With r²SCAN, we obtain for Ca4 Ge3 Si1 (Pmm2, orthorhombic) a magnetic moment of 0.00 μB/atom.